Within r2SCAN+rVV10, cobalt cluster (n = 2) on a bare MgO(100) substrate (lowest-energy structure found, unreacted with the surface) (remark: this method missed its lab check) is found to have a per-atom dissociation energy of the supported cluster into isolated adatoms of 0.46 eV, a reaction energy for cluster(N) → cluster(N−1) + isolated adatom, all adsorbed of 0.91 eV and an E_bind per atom, free-atom reference (positive = stable) of 2.05 eV.
a TaN-electrode MIM stack, TaN(001)/a-Al2O3/TaN(001) (interface #1) was studied in LAK (remark: one small model of the interface; the same calculation in HSE06 failed its lab check), where its E_CBM(oxide) − EF equals 0.37 eV.